compound  symmetry  system  functional  n(0) (IPA)  long-wavelength birefringence in the independent-particle approximation
Mg2CdO3  P-3m1  gap: HSE06, wavelength: 589, thickness: 500  r2SCAN with independent particles and HSE06's gap, at long wavelengths  1.88  0.057
tetragonal GaZn2AgSe4  I-42m  gap: HSE06, wavelength: 589, thickness: 500  r2SCAN with independent particles and HSE06's gap, at long wavelengths  2.57  0.012